bare W(110) versus methylated amorphous SiO2 (a model of SiOCH), with 2.8 Si-CH3 and 1.4 OH per nm², initial uptake of tetrakis(dimethylamido)hafnium after the inhibitor aniline (100 Pa; a layer with a one-molecule gap in each cell wherever it stays), at 10 Pa precursor | transition-state theory on r2SCAN+rVV10 (no better than guessing on published processes) (remark: this method missed its lab check on sticking probabilities; first steps on ideal surfaces, not a film's selectivity; one patch of a glass that a learned potential made; the slab may have a lower form; this approach missed its lab check on selectivity; uptake on SiOCH is rough; uptake on W(110) may be too high) | log10 of the uptake selectivity for W(110) over SiOCH (ratio of rates) at 150 °C 0.0 | log10 of the uptake selectivity for W(110) over SiOCH (ratio of rates) at 250 °C 0.0 | log10 of the uptake selectivity for W(110) over SiOCH (ratio of rates) at 350 °C 0.0